compound  symmetry  case  method  density of states N(E) averaged over approximately E_F ± 0.2 eV [states/eV per atom]
AsC₂SnTa₄  P6̄m2  +1.6% biaxial strain in the (0001) plane  r²SCAN+SOC  0.323